Computed values

Within hybrid DFT (HSE06), Cu(HSeO₃)₂·2H₂O (P2₁/c, monoclinic) is found to have a calculated energy gap of 4.05 eV.

Within hybrid DFT (HSE06), UAsP (P4/nmm, tetragonal) is found to have a calculated energy gap of 0.00 eV.

Ni₂SnTe₂ (P6₃/mmc, hexagonal) was studied in hybrid DFT (HSE06), where its calculated energy gap equals 0.00 eV.

AgPdIrF₆ (P4₂nm, tetragonal) was studied in DFT (r2SCAN), where its calculated energy gap equals 0.43 eV.